First-principles data

| Crystal | Space group | Case | Functional | Result |
|---|---|---|---|---|
| AuSi₁₅C₁₆ | I4̄3m | - | r2SCAN meta-GGA | calculated density 3.96 g/cm^3; formation energy ΔEcp relative to the most competing phases 179 meV/atom; cohesive energy per atom 6.20 eV/atom |
| Pb₂K₆O₅ | P1̄ | - | r2SCAN meta-GGA | calculated density 4.10 g/cm^3; formation energy ΔEcp relative to the most competing phases -10 meV/atom; cohesive energy per atom 3.30 eV/atom |
| ZrTa3N6 | P21/m | - | r2SCAN meta-GGA | calculated density 11.63 g/cm^3; formation energy ΔEcp relative to the most competing phases 46 meV/atom; cohesive energy per atom 7.17 eV/atom; D(EF) 0.13 per eV per atom |
| YTe7S16 | R-3m | - | HSE06+D3 | calculated density 4.45 g/cm^3; formation energy ΔEcp relative to the most competing phases 172 meV/atom |
| AlScMgO₄ | P2/m | - | r2SCAN meta-GGA | calculated density 3.54 g/cm^3; formation energy ΔEcp relative to the most competing phases 36 meV/atom; cohesive energy per atom 6.35 eV/atom |
| (CH₇N₄)(C₃H₂O₅N₅) | P1̄ | - | r2SCAN+rVV10 | calculated density 1.86 g/cm^3; formation energy ΔEcp relative to the most competing phases 368 meV/atom; cohesive energy per atom 4.30 eV/atom |
| TiScSe₄ | P2/m | - | optB86b-vdW | calculated density 4.98 g/cm^3; formation energy ΔEcp relative to the most competing phases 89 meV/atom; D(EF) 0.37 per eV per atom |
| PdCd₁₅Hg₁₆O₁₆Se₁₆ | P1 | - | r2SCAN meta-GGA | calculated density 7.94 g/cm^3; formation energy ΔEcp relative to the most competing phases 158 meV/atom; cohesive energy per atom 2.36 eV/atom |
| GaCsTe₂ | C2/c | - | r2SCAN+rVV10 | calculated density 4.79 g/cm^3; formation energy ΔEcp relative to the most competing phases 30 meV/atom; cohesive energy per atom 3.07 eV/atom |
| CuHfSi | Pnma | - | r2SCAN meta-GGA | calculated density 10.01 g/cm^3; formation energy ΔEcp relative to the most competing phases -39 meV/atom; cohesive energy per atom 5.64 eV/atom; D(EF) 0.39 per eV per atom |
| BaHfB₂O₆ | R3̄c | - | r2SCAN+rVV10 | calculated density 5.61 g/cm^3; formation energy ΔEcp relative to the most competing phases -15 meV/atom; cohesive energy per atom 7.11 eV/atom |
| Cd₃₀Hg₆O₃₅Cl | Pm | no spin | r2SCAN meta-GGA | calculated density 8.85 g/cm^3; cohesive energy per atom 2.95 eV/atom; D(EF) 0.022 per eV per atom |
| thortveitite-type Ca₂As₂O₇ | - | - | r2SCAN meta-GGA | calculated density 3.59 g/cm^3; formation energy ΔEcp relative to the most competing phases 9 meV/atom; cohesive energy per atom 4.98 eV/atom |
| GaKTe₂ | Fdd2 | - | r2SCAN+rVV10 | calculated density 4.25 g/cm^3; cohesive energy per atom 3.02 eV/atom |
| MoCoCa₂O₆ | C2/m | - | r2SCAN+U | calculated density 4.72 g/cm^3; formation energy ΔEcp relative to the most competing phases 29 meV/atom |
| CrBaF₄ | I4/mcm | - | DFT (PBEsol) | calculated density 4.43 g/cm^3 |